Computed values

formula	theory	remark	result
the Σ11 (110) twist grain boundary in fcc Cu	r2SCAN	this method missed its lab check	grain boundary energy per unit area 0.944 J/m^2; V_exc per unit area 0.31 Å
Σ57 (445)[1-10] symmetric tilt grain boundary in CsCl-type RhAl	RPBE	not checked against measurements; a lower structure may exist	grain boundary energy per unit area 1.463 J/m^2
Σ83 (735)[11-2] symmetric tilt grain boundary in bcc Mo	r2SCAN	this method missed its lab check	grain boundary energy per unit area 2.1 J/m^2; V_exc per unit area 0.24 Å
Σ15 (5-12)[11-2] symmetric tilt grain boundary in bcc Fe	r2SCAN	this method missed its lab check; r2SCAN probably overstates its magnetism	grain boundary energy per unit area 1.393 J/m^2; grain boundary expansion (excess volume per unit area) 0.38 Å